When the (110) surface of Zr2Ni2In (space group Cmmm) (15.0 Å film) is calculated with HSE06 (remark: doubtful: it includes the strain energy of another functional's geometry), the specific surface energy is 2.01 J/m2.

We ran PBEsol on the (110) surface of Ti5Zn4Al (space group P4/mmm) (5.9 Å film) and found that its specific surface energy is 1.93 J/m2.

We ran HSE06 on a (001)-oriented surface of C$_{3}$MnSc$_{3}$ (space group Cmcm) (9.3 Å film) (remark: doubtful: it includes the strain energy of another functional's geometry) and found that its specific surface energy is 1.45 J/m2.

When the (10-10) surface plane of Mn$_{2}$AlO$_{6}$ (manganese aluminum oxide) (space group #162) (16.3 Å film) is calculated with PBEsol, the specific surface energy is 1.91 J/m2.